Within DFT (PBEsol), Cs3 Cu1 Rb2 Sb2 (R-3m) is found to have a ΔEf of -0.36 eV atom⁻¹.
Pd1 Ru1 Si4 (R-3m) was studied in rMS-RPBEl (remark: doubtful: it includes the strain energy of another functional's geometry), where its ΔEf equals -0.25 eV atom⁻¹.
ordered Ta0.75Nb1.25N3 (Pm) was studied in DFT-LDA (remark: doubtful: it includes the strain energy of another functional's geometry), where its ΔEf equals -1.43 eV atom⁻¹.
Within BEEF-vdW, Al3 Cu2 Ru1 (P4/mmm) (remark: doubtful: it includes the strain energy of another functional's geometry) is found to have a ΔEf of -0.41 eV atom⁻¹.
Within r2SCAN meta-GGA, BaCu2PdO4 (Ama2) is found to have a ΔEf of -1.13 eV atom⁻¹.
S4 Sn1 V1 (Pmn2_1) was studied in HSE06+D3(BJ) (remark: doubtful: it includes the strain energy of another functional's geometry), where its ΔEf equals -0.77 eV atom⁻¹.
Au3Al2 (R-3m) was studied in DFT-LDA (remark: doubtful: it includes the strain energy of another functional's geometry), where its ΔEf equals -0.28 eV atom⁻¹.
Z phase (TaCrN) was studied in HSE06 hybrid DFT (remark: doubtful: it includes the strain energy of another functional's geometry), where its ΔEf equals -0.56 eV atom⁻¹.